First-principles data

- magnesium oxide, Pb substitutional on Mg (PbMg), N$_{defect}$ = 1e20 cm^-3, charge state +2, free-carrier scattering omitted: HSE06 (partly with r2SCAN force constants) + T-matrix and Boltzmann transport (remark: the same calculation in r2SCAN missed its lab check on dopants that give free carriers; the defect's scattering is probably a little low) κ$_{lat}$(200 K) 45.4 W m-1 K-1, κ$_{lat}$(400 K) 27.5 W m-1 K-1, κ$_{lat}$(600 K) 19.0 W m-1 K-1
- clean (110) face of AlAs, neutral Si atom on As's site, in-plane supercell area 1.36 nm²: rev-vdW-DF2//r2SCAN+rVV10 (remark: r2SCAN+rVV10 missed its lab check) ΔE$_{seg}$(L6→L1, the top layer), negative for favourable segregation -0.22 eV, segregation energy from the sixth atomic layer to the third atomic layer, negative if favourable 0.02 eV, ΔE(6→4), negative when favorable -0.03 eV